SevenNet-0 (machine-learned potential) gives CoAgCu6 in P4/mmm a bulk modulus of 126 GPa. r2SCAN meta-GGA gives marcasite-type RuP2 in Pnnm a bulk modulus of 201 GPa. MACE-MPA-0 (machine-learned potential) gives ZrC in Fm-3m (on the lattice of NbC) a bulk modulus of 396 GPa. Experiment gives unstrained ZrC (rock salt, Fm-3m) a bulk modulus of 223.1 GPa (single crystal, from stiffness constants). PET-OMAD-S (machine-learned potential) gives TiTaMo2 in P4/mmm a bulk modulus of 183 GPa. PBE+D3(BJ) gives Janus SnSSe in P3m1 a bulk modulus of 35 GPa. MACE-MPA-0 (machine-learned potential) gives RuTiV2O8 in Cm a bulk modulus of 150 GPa. PET-OMat-S (machine-learned potential) predicts that orthorhombic HfMoN₂ in Imm2 has a bulk modulus of 282 GPa. DFT (PBE) predicts that wurtzite cadmium(II) sulfide has a bulk modulus of 54 GPa. As measured, it has a bulk modulus of 59 GPa. MACE-MPA-0 (machine-learned potential) predicts that monoclinic Ba₂ZrRuO₆ in C2/m has a bulk modulus of 129 GPa. PET-OMAD-S (machine-learned potential) gives rhombohedral ordered Si₀.₅Ge₀.₃Sn₀.₂ in R3m a bulk modulus of 67 GPa. PBEsol+D3(BJ) gives Al2PAs in Pmn21 a bulk modulus of 84 GPa. MACE-MPA-0 (machine-learned potential) gives ScNbSn4 in I422 a bulk modulus of 61 GPa.